Simulation summary

wet-etch step in which HF in water breaks the Mo-O bond of the MoO3 cluster model MoO2(OH)-OMoO2OH, microsolvated by 3 extra waters, 1 mol/L etchant, metal binds the entering ligand first | ωB97M-V/SMD//B3LYP-D4 (remark: this method missed its lab check; the metal has fewer neighbors than in many solids, so may react far more easily than its film; the metal may hold too few waters; ωB97M-V's barriers on metals are below measured ones; forms with a further bridge, which can be much lower, were left out) | continuum solvation correction ΔΔG_solv to the free-energy barrier at 25 °C: -29.4 kJ mol⁻¹ | ΔZPE term of the free-energy barrier ΔG‡ at 25 °C: -12.1 kJ mol⁻¹ | finite-temperature enthalpy correction to the Gibbs free energy barrier (without ZPVE) at 25 °C: -1.4 kJ mol⁻¹ | entropy term (-TΔS) of the free energy barrier at 25 °C: 1.9 kJ mol⁻¹